Simulation summary

## Na2ThF6 (space group No. 162)
PBEsol results
remark: without LO-TO splitting
top zone-centre optical mode: 511 cm⁻¹

## Ba2SrFeO6 (space group No. 87)
r2SCAN results
remark: doubtful; without LO-TO splitting
top zone-centre optical mode: 711 cm⁻¹

## Pt4NiCu4 (space group No. 139)
EAM (force field) results
remark: without LO-TO splitting
top zone-centre optical mode: 238 cm⁻¹

## HfTaSi2C4 (space group No. 156)
PBEsol results
remark: without LO-TO splitting
top zone-centre optical mode: 807 cm⁻¹

## CoS2Cl2 (space group No. 12)
PBEsol results
remark: without LO-TO splitting
top zone-centre optical mode: 494 cm⁻¹

## La4RhIn (space group No. 15)
PBEsol results
remark: without LO-TO splitting
top zone-centre optical mode: 132 cm⁻¹

## ZrTiSi (space group No. 129)
PBEsol results
remark: without LO-TO splitting
top zone-centre optical mode: 357 cm⁻¹

## RbBeI3 (space group No. 12)
PBEsol results
remark: without LO-TO splitting
top zone-centre optical mode: 469 cm⁻¹

## Sc2Zn3Al (space group No. 194)
MACE-MPA-0 (machine-learned potential) results
remark: without LO-TO splitting
top zone-centre optical mode: 271 cm⁻¹

## Pd8AuSn2 (space group No. 71)
PBEsol results
remark: without LO-TO splitting
top zone-centre optical mode: 209 cm⁻¹

## BaIn2Te4 (space group No. 125)
PBEsol results
remark: without LO-TO splitting
top zone-centre optical mode: 189 cm⁻¹

## TaNbWSi6 (space group No. 42)
PBEsol results
remark: without LO-TO splitting
top zone-centre optical mode: 385 cm⁻¹

## Sc3RhGaAl2Sn2 (space group Amm2)
PET-OMat-S (machine-learned potential) results
remark: without LO-TO splitting
top zone-centre optical mode: 330 cm⁻¹

## Hf2PdSi2 (space group No. 71)
SevenNet-l3i5 (machine-learned potential) results
remark: without LO-TO splitting
top zone-centre optical mode: 428 cm⁻¹

## Mg3PdAl3Ge2 (space group No. 189)
PET-OMat-S (machine-learned potential) results
remark: without LO-TO splitting
top zone-centre optical mode: 315 cm⁻¹

## ordered InCl0.6I0.4 (space group No. 12)
PBEsol results
remark: doubtful: it relaxed to a cell whose proportions differ from the given one's by over 8%; without LO-TO splitting
top zone-centre optical mode: 123 cm⁻¹

## ZrRuAl (space group No. 189)
PBEsol results
remark: without LO-TO splitting
top zone-centre optical mode: 349 cm⁻¹

## Al3AsSb2 (space group No. 119)
PET-OMAD-S (machine-learned potential) results
remark: without LO-TO splitting
top zone-centre optical mode: 343 cm⁻¹

## Hf4SbAs2P (space group No. 187)
MACE-MPA-0 (machine-learned potential) results
remark: without LO-TO splitting
top zone-centre optical mode: 277 cm⁻¹

## TiVZn4 (space group No. 123)
MACE-MPA-0 (machine-learned potential) results
remark: without LO-TO splitting
top zone-centre optical mode: 218 cm⁻¹

## Cs2MoOF5 (space group I4mm)
PBEsol results
remark: without LO-TO splitting
top zone-centre optical mode: 936 cm⁻¹

## Cs2NbBr2I4 (space group No. 12)
PBEsol results
remark: without LO-TO splitting
top zone-centre optical mode: 234 cm⁻¹

## Hf2Zn3 (space group Cmcm)
PET-OMAD-S (machine-learned potential) results
remark: without LO-TO splitting
top zone-centre optical mode: 255 cm⁻¹

## Li2TlAsS4 (space group No. 121)
PET-MAD-S 1.6 (machine-learned potential) results
remark: without LO-TO splitting
top zone-centre optical mode: 399 cm⁻¹